Calculated properties

formula; space group; case; theory; density of states within about 0.4 eV of the Fermi level [states/eV per atom]
scandium zirconium phosphide Sc5ZrP6; C2/m; neutral Sc-on-P antisite defect (site 2 of 2), 36-atom cell; HSE06 hybrid DFT; 0.278